Calculated properties

According to optB88-vdW on rev-vdW-DF2 geometries, an ordered monolayer of the sulfonic acid C18H38O3S (R-SO3H → RSO3* + H*, R = octadecyl, H* on a surface anion) on adsorbate-free α-Al2O3(0001) (3.41 molecules per nm², 2 per cell) (remark: not checked against measurements) has an energy change per molecule on reaction of the gas with the uncoated surface (negative if energy is released) of -5.15 eV.
According to r²SCAN+rVV10 on rev-vdW-DF2 geometries, an ordered monolayer of the sulfonic acid C12H26O3S (R-SO3H → RSO3* + ½ H2, R = dodecyl) on bare Cu(100) (4.51 molecules per nm², 2 per cell) (remark: not checked against measurements) has an energy change per molecule on reaction of the gas with the uncoated surface (negative if energy is released) of -2.67 eV and a bare-surface work function Φ0 of 4.65 eV.
At the BEEF-vdW on rev-vdW-DF2 geometries level, an ordered monolayer of the thiol C10H5F17S (R-SH → RS* + H*, R = 1H,1H,2H,2H-perfluorodecyl, H* on a surface anion) on unmodified WO3(001) in the monoclinic phase (3.69 molecules per nm², 2 per cell) (remark: not checked against measurements; protons moved, so the layer isn't quite the equation's product) shows an energy change per molecule on reaction of the gas with the uncoated surface (negative if energy is released) of -1.46 eV.
At the r²SCAN+rVV10 on rev-vdW-DF2 geometries level, an ordered monolayer of the carboxylic acid C12H24O2 (R-COOH → RCOO* + ½ H2, R = undecyl) on bare Mo(110) (4.77 molecules per nm², 1 per cell) (remark: not checked against measurements; a carboxylate has bent over, and binds through its carbon too) shows an energy change per molecule on reaction of the gas with the uncoated surface (negative if energy is released) of -3.32 eV.
According to optB88-vdW on rev-vdW-DF2 geometries, an ordered monolayer of the phosphonic acid C4H11O3P (R-PO(OH)2 → RPO3H* + H*, R = butyl, H* on a surface anion) on unmodified HfO2(001) in the monoclinic phase (2.53 molecules per nm², 2 per cell) (remark: not checked against measurements; protons moved, so the layer isn't quite the equation's product; includes a rearrangement of the surface) has an energy change per molecule on reaction of the gas with the uncoated surface (negative if energy is released) of -4.21 eV.
At the optB88-vdW on rev-vdW-DF2 geometries level, an ordered monolayer of the phosphonic acid C2H7O3P (R-PO(OH)2 → RPO3H* + ½ H2, R = ethyl) on bare (110)-oriented tungsten surface (4.72 molecules per nm², 1 per cell) (remark: not checked against measurements) shows an energy change per molecule on reaction of the gas with the uncoated surface (negative if energy is released) of -3.08 eV.
At the BEEF-vdW on rev-vdW-DF2 geometries level, an ordered monolayer of the carboxylic acid C7H6O2 (R-COOH → RCOO* + H*, R = phenyl, H* on a surface anion) on TiO2(101) (anatase, clean surface) (2.58 molecules per nm², 1 per cell) (remark: not checked against measurements) shows an energy change per molecule on reaction of the gas with the uncoated surface (negative if energy is released) of -1.09 eV.
At the rev-vdW-DF2 level, an ordered monolayer of the phosphonic acid C8H19O3P (R-PO(OH)2 → RPO3H* + ½ H2, R = octyl) on bare (111)-oriented gold surface (3.92 molecules per nm², 2 per cell) (remark: not checked against measurements; without the herringbone reconstruction) shows an energy change per molecule on reaction of the gas with the uncoated surface (negative if energy is released) of -0.99 eV, a SAM formation energy per area vs the unfunctionalized surface and gas-phase precursor (favorable when negative) of -3.9 eV/nm² and a bare-surface work function Φ0 of 5.49 eV.
At the BEEF-vdW on rev-vdW-DF2 geometries level, an ordered monolayer of the thiol C10H5F17S (R-SH → RS* + H*, R = 1H,1H,2H,2H-perfluorodecyl, H* on a surface anion) on bare Cu2O(111) (3.23 molecules per nm², 1 per cell) (remark: not checked against measurements; a non-stoichiometric surface may be more stable; includes a rearrangement of the surface) shows an energy change per molecule on reaction of the gas with the uncoated surface (negative if energy is released) of -2.40 eV.
According to r²SCAN+rVV10 on rev-vdW-DF2 geometries, an ordered monolayer of the phosphonic acid C12H27O3P (R-PO(OH)2 → RPO3* + H2, R = dodecyl) on bare (0001)-oriented ruthenium surface (3.97 molecules per nm², 1 per cell) (remark: not checked against measurements) has an energy change per molecule on reaction of the gas with the uncoated surface (negative if energy is released) of -3.08 eV and a bare-surface work function Φ0 of 5.17 eV.
According to BEEF-vdW on rev-vdW-DF2 geometries, an ordered monolayer of the alkyne C6H10 (Si-H* + R-C≡CH → Si-CH=CHR*, R = butyl) on Si(111), with one H on each top Si atom (3.13 molecules per nm², 2 per cell) (remark: not checked against measurements) has an energy change per molecule on reaction of the gas with the uncoated surface (negative if energy is released) of -2.07 eV.
At the r²SCAN+rVV10 on rev-vdW-DF2 geometries level, an ordered monolayer of the phosphonic acid C4H11O3P (R-PO(OH)2 → RPO3H* + ½ H2, R = butyl) on bare (0001)-oriented cobalt surface (3.17 molecules per nm², 1 per cell) (remark: not checked against measurements) shows an energy change per molecule on reaction of the gas with the uncoated surface (negative if energy is released) of -2.06 eV and a bare-surface work function Φ0 of 5.14 eV.
At the rev-vdW-DF2 level, an ordered monolayer of the thiol C6H6S (R-SH → RS* + ½ H2, R = phenyl) on bare (110)-oriented tantalum surface (4.35 molecules per nm², 2 per cell) (remark: not checked against measurements) shows an energy change per molecule on reaction of the gas with the uncoated surface (negative if energy is released) of -3.07 eV, a SAM formation energy per area vs the unfunctionalized surface and gas-phase precursor (favorable when negative) of -13.4 eV/nm² and a bare-surface work function Φ0 of 5.02 eV.
According to BEEF-vdW on rev-vdW-DF2 geometries, an ordered monolayer of the aminosilane C16H37NSi (O-H* + R-SiMe2(NMe2) → O-SiMe2R* + HNMe2, R = dodecyl) on α-cristobalite SiO2(101) with 4.9 single silanols per nm² (2.45 molecules per nm², 2 per cell) (remark: not checked against measurements) has an energy change per molecule on reaction of the gas with the uncoated surface (negative if energy is released) of -1.50 eV.
At the rev-vdW-DF2 level, an ordered monolayer of the alkyne C10H18 (R-C≡CH → RCC* + ½ H2, R = octyl) on unfunctionalized TiN(100) (3.2 molecules per nm², 2 per cell) (remark: not checked against measurements) shows an energy change per molecule on reaction of the gas with the uncoated surface (negative if energy is released) of -0.87 eV, a SAM formation energy per area vs the unfunctionalized surface and gas-phase precursor (favorable when negative) of -2.8 eV/nm² and a bare-surface work function Φ0 of 3.19 eV.